DFT results

tetragonal Cu7Co [I4/mmm, no. 139] | PET-OMat-S (machine-learned potential) | ΘD (elastic): 358.5 K
tetragonal ordered In0.25Ga0.5Al0.25Sb [I-4, no. 82] | HSE06 | ΘD (elastic): 258.5 K
monoclinic LuI3O9 [P21/c, no. 14] | r²SCAN | ΘD (elastic): 275.0 K
monoclinic Y2Zn2Cu [C2/m, no. 12], with the lattice vectors of La2Zn2Cu | r²SCAN | ΘD (elastic): 231.2 K
orthorhombic Ti5In3 [Cmmm, no. 65] | PBEsol | ΘD (elastic): 335.8 K
orthorhombic ordered In0.25Al0.75As0.25Sb0.75 [Pmm2, no. 25], with the lattice vectors of InAl3PSb3 | r²SCAN | ΘD (elastic): 283.5 K
rhombohedral Ga5NAs3Sb [R3m, no. 160] | PET-OMat-S (machine-learned potential) | ΘD (elastic): 202.8 K
orthorhombic HfMo5 [Cmmm, no. 65] | PBEsol | ΘD (elastic): 406.0 K
orthorhombic Nb3Co4Ge2Si2 [Immm, no. 71] | r²SCAN | ΘD (elastic): 536.6 K
orthorhombic Sc2Cu2Al2InSn [Cmmm, no. 65] | HSE06 | ΘD (elastic): 374.7 K
trigonal AlSnO3 [P-31m, no. 162] | r²SCAN | ΘD (elastic): 453.1 K
rhombohedral InScZnO4 [R3m, no. 160] | PBEsol | ΘD (elastic): 449.6 K